Compound & Space group & Theory & Result \\
\hline
BaAl(BO$_3$)F$_2$ & P$\bar{6}$2c & r2SCAN & m* of holes parallel to the (001) plane 3.9 mₑ; c-axis hole effective mass 28 mₑ \\
BOS & P1 & r2SCAN+rVV10 & elastic stiffness constant C$_{11}$ 376 GPa; elastic stiffness constant C$_{12}$ 16.7 GPa; elastic stiffness constant C$_{13}$ 11.5 GPa; elastic stiffness constant C$_{22}$ 15.8 GPa; elastic stiffness constant C$_{23}$ 16.5 GPa; elastic stiffness constant C$_{33}$ 22.8 GPa \\